r2SCAN gives SrRuSe3 (space group Pnma) an elastic Debye temperature of 216.0 K.
LDA gives RbInBiH (space group P3m1, #156) (with the lattice vectors of RbGaBiH) a computed band gap of 0.47 eV.
r2SCAN-L predicts that HfPd4Al3 (space group R-3m, #166) has a volume of 15.4 Å³ per atom.
PBEsol predicts that Be2Si2P3Sb (space group C2, #5) has a shear modulus (Hill average) of 60.77 GPa, a Young's modulus (Hill average) of 147.8 GPa, a Poisson's ratio (Hill average) of 0.216, a longitudinal speed of sound in a polycrystal of 7.136 km/s and a transverse speed of sound in a polycrystal of 4.296 km/s.
r2SCAN predicts that beta-UCdO4 (+1.6% uniaxial deformation along [001]) has a longest distance from U to its first shell of neighbours of 2.191 Å and a mean transverse strain of -0.676 %.
r2SCAN gives Ta3WSi2C6 (space group P3m1, #156) a density of 9.318 g/cm³, a mean distance to the nearest neighbour of 1.988 Å, a lattice constant a of 3.239 Å, a lattice constant c of 16.77 Å and a mean distance from the Ta site to its 4 nearest neighbours of 2.066 Å.
PET-OMat-S (machine-learned potential) gives Ti2MnIr2PdAl2 (space group P-4m2) a formation energy of -0.84 eV per atom.
r2SCAN gives Ba3Al2GeSi (space group Imm2, #44) a density of states within about 0.4 eV of the Fermi level of 0.417 states/eV per atom.
PBEsol predicts that MoCr2C (space group Cmcm, #63) has a volume of 10.3 Å³ per atom.
PET-MAD-S 1.6 (machine-learned potential) gives Fr2NiH4 (space group I4/mmm, #139) (with the lattice vectors of Fr2PtH4) a shear modulus (Hill average) of 4.85 GPa, a Young's modulus (Hill average) of 12.33 GPa, an elastic constant C11 of 13.08 GPa, an elastic constant C12 of 8.19 GPa, an elastic constant C13 of 3.14 GPa and an elastic constant C33 of 27.45 GPa.
r2SCAN gives Cs2KRbMg2Cd2Sb4 (space group Fmm2, #42) (+2.4% uniaxial deformation along [100]) a volume of 35.9 Å³ per atom.
PBEsol gives CaMn2Sb2 (space group P-3m1, #164) (with the lattice vectors of CaMn2Bi2) a net magnetic moment of 1.69 μB per atom.
AM05 gives CaIn2Sb (space group P4/mmm, #123) (pressurized to 4.5 GPa) a volume of 23.9 Å³ per atom.
MACE-MPA-0 (machine-learned potential) gives AgSn2Sb (space group R-3m, #166) (remark: without LO-TO splitting) a highest zone-center phonon frequency of 100 cm⁻¹.
r2SCAN+D3(BJ) predicts that Zr2VS4Se2 (space group P3m1, #156) has a net magnetic moment of 0.11 μB per atom.
r2SCAN predicts that CuBS2 (space group I-42d, #122) (+2.25% shear deformation between [110] and [001]) has an energy relative to the unstrained cell of 1.936 meV/atom and a shear stress of 1.969 GPa.
r2SCAN+D3(BJ) predicts that TaPtS2Se2 (space group P2/m) (at 4 GPa) has a lattice constant a of 5.482 Å, a lattice constant b of 3.534 Å, a lattice constant c of 6.007 Å, a density of 8.533 g/cm³, a mean distance to the nearest neighbour of 2.455 Å and a shortest distance from Se to its first shell of neighbours of 2.554 Å.
HSE06+D3(BJ) predicts that C26H12Br4FeO2S12 (space group C2/c, #15) (under biaxial strain of +2% in the (001) plane) has a computed band gap of 0.00 eV.
PBEsol predicts that HgGeTeO6 (space group P312, #149) (remark: without LO-TO splitting) has a highest zone-center phonon frequency of 677 cm⁻¹.
WC predicts that Co4Ga3Pb (space group P4/mmm, #123) has a density of states within about 0.2 eV of the Fermi level of 0.613 states/eV per atom, a spin polarisation near the Fermi level of 1.40 %, a largest spin moment on one atom of 0.499 μB, a magnetocrystalline anisotropy (positive for an easy axis) of -0.035 meV/atom, a magnetocrystalline anisotropy per volume (positive for an easy axis) of -0.437 MJ/m³ and an orbital moment of the most magnetic element of 0.027 μB.
revTPSS gives RbKMgSnTe4 (space group P422) (remark: doubtful: it includes the strain energy of another functional's geometry) an energy relative to the I222 order of 10.21 meV/atom.
PBEsol gives Fe5Sn2Si (space group Cmmm, #65) (remark: not the ground state) a lattice constant a of 5.767 Å, a lattice constant b of 12.04 Å, a lattice constant c of 5.770 Å, a density of 9.028 g/cm³, a mean distance to the nearest neighbour of 2.471 Å and a shortest distance from Sn to its first shell of neighbours of 2.632 Å.
r2SCAN predicts that Sn3Si3N8 (space group C2, #5) (+1% uniaxial deformation along [001]) (remark: doubtful) has a hole mass (harmonic mean over directions) of 1.545 m_e.
PBE0 gives KYHfTiO6 (space group F-43m, #216) (pressurized to 8 GPa) a computed band gap of 4.61 eV.
mBEEF predicts that InTaNi2 (space group P4/mmm, #123) has a volume of 14.8 Å³ per atom.
r2SCAN gives YZnSn (space group P63/mmc, #194) (under biaxial strain of -0.5% in the (0001) plane) a volume of 22.5 Å³ per atom.
r2SCAN+D3(BJ) gives TiSnPtS6 (space group R3, #146) (under biaxial strain of +2% in the (0001) plane) (remark: doubtful: the cells may differ in a second way, such as a distortion that only some of them made, so their differences needn't come from the stated change) a computed band gap of 0.50 eV.
PBEsol gives Ir2Sn2SeS (space group Pc) (+2.4% biaxial strain in the (010) plane) a computed band gap of 0.52 eV.
r2SCAN predicts that Cs2InBiBr6 (space group Fm-3m, #225) (under biaxial strain of -2% in the (001) plane) has a volume of 39.7 Å³ per atom.
EAM (force field) gives CoCu (space group P-3m1) a lowest optical phonon at the zone centre (negative if imaginary) of 59.09 cm⁻¹.
HSE06 gives CsMnCl3 (space group Pm-3m, #221) a computed band gap of 5.28 eV.
r2SCAN+D3(BJ) gives LiNb13O33 (space group C2/m, #12) (+1.5% shear deformation between [100] and [010]) a shear stress of 0.254 GPa.